Computed values

crystal  symmetry  experiment  theory  result
2H-CSi  -  CSi (α, hexagonal, P63mc): linear thermal expansion coefficient = 4.7 10⁻⁶/K (ceramic, 293 to 1273 K)  r2SCAN  mean linear thermal expansion (100 K) 0.2 ppm/K; mean linear thermal expansion (200 K) 1.2 ppm/K; mean linear thermal expansion (300 K) 2.4 ppm/K; mean linear thermal expansion (400 K) 3.3 ppm/K; mean linear thermal expansion (500 K) 3.9 ppm/K; mean linear thermal expansion (700 K) 4.5 ppm/K
cubic Al$_3$InP$_4$  P-43m  -  r2SCAN  mean linear thermal expansion (1000 K) 5.2 ppm/K; mean linear thermal expansion (1300 K) 5.3 ppm/K
spinel GeNi$_2$O$_4$  -  -  r2SCAN+U  mean linear thermal expansion (100 K) 1.6 ppm/K; mean linear thermal expansion (200 K) 4.4 ppm/K; mean linear thermal expansion (300 K) 6.0 ppm/K; mean linear thermal expansion (400 K) 6.8 ppm/K; mean linear thermal expansion (500 K) 7.3 ppm/K; mean linear thermal expansion (700 K) 7.8 ppm/K
cubic B$_6$Co$_{21}$Ge$_2$  Fm-3m  -  r2SCAN  mean linear thermal expansion (1000 K) 14.6 ppm/K; mean linear thermal expansion (1300 K) 14.9 ppm/K
orthorhombic HgO$_4$Zn$_3$  Pmn2$_1$  -  r2SCAN  mean linear thermal expansion (200 K) 1.8 ppm/K; mean linear thermal expansion (300 K) 3.5 ppm/K; mean linear thermal expansion (400 K) 4.3 ppm/K; mean linear thermal expansion (500 K) 4.8 ppm/K; mean linear thermal expansion (700 K) 5.2 ppm/K; mean linear thermal expansion (1000 K) 5.4 ppm/K
cubic SSe$_7$Zn$_8$  F-43m  -  r2SCAN  mean linear thermal expansion (100 K) 3.9 ppm/K; mean linear thermal expansion (200 K) 7.1 ppm/K; mean linear thermal expansion (300 K) 8.0 ppm/K; mean linear thermal expansion (400 K) 8.3 ppm/K; mean linear thermal expansion (500 K) 8.4 ppm/K; mean linear thermal expansion (700 K) 8.6 ppm/K
beta-Al$_9$Mn$_3$Si  -  -  r2SCAN  mean linear thermal expansion (100 K) 5.3 ppm/K; mean linear thermal expansion (200 K) 10.3 ppm/K; mean linear thermal expansion (300 K) 11.9 ppm/K; mean linear thermal expansion (400 K) 12.6 ppm/K; mean linear thermal expansion (500 K) 12.9 ppm/K; mean linear thermal expansion (700 K) 13.2 ppm/K
orthorhombic InO$_4$V  Cmcm  -  r2SCAN  mean linear thermal expansion (1000 K) 6.5 ppm/K; mean linear thermal expansion (1300 K) 6.6 ppm/K
WC-type NNb  P-6m2  -  r2SCAN  mean linear thermal expansion (1000 K) 5.9 ppm/K; mean linear thermal expansion (1300 K) 6.0 ppm/K
hexagonal GeO$_2$  -  GeO2 (amorphous): linear thermal expansion coefficient = 6.3 10⁻⁶/K  r2SCAN  mean linear thermal expansion (100 K) 3.9 ppm/K; mean linear thermal expansion (200 K) 6.7 ppm/K; mean linear thermal expansion (300 K) 8.4 ppm/K; mean linear thermal expansion (400 K) 9.2 ppm/K; mean linear thermal expansion (500 K) 9.7 ppm/K; mean linear thermal expansion (700 K) 10.2 ppm/K
rhombohedral Ta$_6$Zn$_7$  R-3m  -  r2SCAN  mean linear thermal expansion (100 K) 6.0 ppm/K; mean linear thermal expansion (200 K) 8.2 ppm/K; mean linear thermal expansion (300 K) 8.8 ppm/K; mean linear thermal expansion (400 K) 9.0 ppm/K; mean linear thermal expansion (500 K) 9.1 ppm/K; mean linear thermal expansion (700 K) 9.2 ppm/K
X1-O$_5$SiY$_2$  -  O5SiY2 (C2/c): linear thermal expansion coefficient = 8 10⁻⁶/K (approximate value)  r2SCAN  mean linear thermal expansion (200 K) 5.5 ppm/K; mean linear thermal expansion (300 K) 6.7 ppm/K; mean linear thermal expansion (400 K) 7.3 ppm/K; mean linear thermal expansion (500 K) 7.7 ppm/K; mean linear thermal expansion (700 K) 8.1 ppm/K; mean linear thermal expansion (1000 K) 8.4 ppm/K
tetragonal Au$_2$O$_4$Sr  I4$_1$/a  -  r2SCAN  mean linear thermal expansion (1000 K) 10.1 ppm/K; mean linear thermal expansion (1300 K) 10.2 ppm/K
cubic As$_7$BiGa$_8$  F-43m  -  r2SCAN  mean linear thermal expansion (100 K) 3.5 ppm/K; mean linear thermal expansion (200 K) 6.3 ppm/K; mean linear thermal expansion (300 K) 7.1 ppm/K; mean linear thermal expansion (400 K) 7.4 ppm/K; mean linear thermal expansion (500 K) 7.6 ppm/K; mean linear thermal expansion (700 K) 7.7 ppm/K
hexagonal Ba$_2$CrNbO$_6$  P6$_3$/mmc  -  r2SCAN+U  mean linear thermal expansion (100 K) 5.1 ppm/K; mean linear thermal expansion (200 K) 8.0 ppm/K; mean linear thermal expansion (300 K) 9.4 ppm/K; mean linear thermal expansion (400 K) 10.0 ppm/K; mean linear thermal expansion (500 K) 10.4 ppm/K; mean linear thermal expansion (700 K) 10.7 ppm/K
monoclinic BaO$_9$V$_4$  P2/c  -  r2SCAN+U  mean linear thermal expansion (100 K) 8.0 ppm/K; mean linear thermal expansion (200 K) 11.0 ppm/K; mean linear thermal expansion (300 K) 12.4 ppm/K; mean linear thermal expansion (400 K) 13.1 ppm/K; mean linear thermal expansion (500 K) 13.5 ppm/K; mean linear thermal expansion (700 K) 13.9 ppm/K
orthorhombic B$_3$Si  Imma  -  r2SCAN  mean linear thermal expansion (1000 K) 6.8 ppm/K; mean linear thermal expansion (1300 K) 7.0 ppm/K
tetragonal IrO$_6$Sc$_2$  P4$_2$/mnm  -  r2SCAN  mean linear thermal expansion (1000 K) 6.2 ppm/K; mean linear thermal expansion (1300 K) 6.3 ppm/K
tetragonal Ge$_2$Mn$_2$Y  I4/mmm  -  r2SCAN  mean linear thermal expansion (100 K) 9.1 ppm/K; mean linear thermal expansion (200 K) 12.6 ppm/K; mean linear thermal expansion (300 K) 13.4 ppm/K; mean linear thermal expansion (400 K) 13.7 ppm/K; mean linear thermal expansion (500 K) 13.8 ppm/K; mean linear thermal expansion (700 K) 13.9 ppm/K
Mo3Co3C  Fd-3m  -  r2SCAN  mean linear thermal expansion (1000 K) 10.1 ppm/K; mean linear thermal expansion (1300 K) 10.2 ppm/K
orthorhombic C$_4$Ti$_3$V  Cmmm  -  r2SCAN  mean linear thermal expansion (1000 K) 9.1 ppm/K; mean linear thermal expansion (1300 K) 9.2 ppm/K
orthorhombic BFe  Cmcm  -  r2SCAN  mean linear thermal expansion (1000 K) 9.6 ppm/K; mean linear thermal expansion (1300 K) 9.8 ppm/K
anti-CdI2-type CTa$_2$  -  linear thermal expansion coefficient = 7.8 10⁻⁶/K  r2SCAN  mean linear thermal expansion (100 K) 2.5 ppm/K; mean linear thermal expansion (200 K) 3.7 ppm/K; mean linear thermal expansion (300 K) 4.4 ppm/K; mean linear thermal expansion (400 K) 4.7 ppm/K; mean linear thermal expansion (500 K) 4.9 ppm/K; mean linear thermal expansion (700 K) 5.2 ppm/K
orthorhombic Sc$_2$Se$_3$  Fddd  -  r2SCAN  mean linear thermal expansion (1000 K) 12.7 ppm/K; mean linear thermal expansion (1300 K) 12.8 ppm/K